Simulation summary

HSE06 on r2SCAN geometries gives a Zn atom (bonded to 4 O at 1.94 to 2.00 Å) in a-InGaZnO₄ at a low density of 5.24 g/cm³ (defect-free quenched configuration #5) (remark: such values missed their lab check; a learned potential made the glass) a ⁶⁷Zn quadrupolar coupling constant C_Q of -10.5 MHz.